1. Si(CH3)4 + SiH3N(CH3)2 → Si(CH3)3(N(CH3)2) + SiH3CH3 (ligand exchange, gas phase): ωB97X-D3(BJ) entropy of activation at 298 K and 1 bar (singlet pathway, from separated reactants) -209.9 J/(mol K), vibrational zero-point component of Δ‡H on the singlet PES referenced to the separated reactants 14.7 kJ/mol
2. aqueous cleavage of the Si-O bond of SiF-O at a corner of the cube Si8O12, whose other corners bear H (a cluster model of SiO2) by water, associative reaction in pure water with 3 more waters included explicitly: ωB97M-V/C-PCM//B3LYP-D4 (remark: this method missed its lab check; the change with temperature is unreliable) lg(k/s⁻¹) per bond from Eyring theory in pure H2O at 80 °C 1.2, lg(k/s⁻¹) per bond from Eyring theory in pure H2O at 160 °C 2.0